compound; case; functional; remark; dissociation energy D_0 [eV]
the gas-phase dissociation IrCp(vtms)(CO)⁺ → Ir(vtms)(CO)⁺ (rearranged) + Cp; vtms: vinyltrimethylsilane; ωB97M-V//ωB97X-D3(BJ); not checked against measurements; 3.89
gas-phase dissociation GeF(hmds)⁺ → GeF⁺ + hmds; hmds: bis(trimethylsilyl)amido; ωB97M-V//ωB97X-D3(BJ); not checked against measurements; 3.06